Calculated properties

tetragonal magnesium antimonate (MgSb2O6) [P42/mnm], (1 0 1) slab, top layer a half layer of O, then a half layer of Mg, a half layer of O and O, from the bulk band edges | HSE06 hybrid DFT | electron affinity: 5.36 eV
(1 0 -2) monoclinic CaMnF5 surface [C2/c], top layer F, then CaMnF3 | r2SCAN+U | surface energy: 0.43 J/m2
(1 1 0) orthorhombic Al3O3N surface [Pnma], top layer a half layer of Al, then Al2O3N and Al, from the bulk band edges | HSE06 hybrid DFT | ionization energy: 6.29 eV
GaAlO3 [R32], F on O's site, site 9d at 0.32 0 0, in the growth that favours it most | r2SCAN with HSE06 band edges (remark: further charges may be stable) | formation energy with Fermi level at valence band top (charge +1): -2.96 eV | formation energy with Fermi level at valence band top (charge -1): 9.00 eV
monoclinic tin(II) monofluorophosphate (SnPO3F) [P21/c], vacancy on the fluorine sublattice | DD-RSH-CAM | transition level above valence band (+1/-1): 3.70 eV | transition level below conduction band (+1/-1): 2.18 eV
Cs2LiLuCl6 [Fm-3m], (110) surface, ending in half a plane of Cl over Cs2LiLuCl2, from the bulk band edges | r2SCAN+rVV10 | ionization energy: 7.92 eV
monoclinic silver zinc phosphate (AgZnPO4) [P21], manganese substitutional on zinc, site 2a at 0.06 0.69 0.67 | r2SCAN with HSE06 band edges (remark: further charges may be stable) | transition level above valence band (+1/0): 1.16 eV | transition level below conduction band (+1/0): 2.74 eV
tetragonal BiIn2S4 [P4/nnc] | r2SCAN+rVV10 | formation energy: -0.62 eV/atom